1. (0001)-oriented α-Al2O3 with its surface hydroxylated to 15.3 bridging OH per nm², Al atom (bonded to 3 F, and to O of the surface) of intact adsorbed AlF3, coverage 0.73 × 10¹⁴ cm⁻²: PBEsol ΔSCF on r2SCAN+rVV10 geometries (remark: its lab check passed, but had no case like this; its calibration, in a metal, may not carry over) core-level Al 2p3/2 binding energy (from the vacuum level of the adsorbate-free surface, calibrated to one measured line) 79.29 eV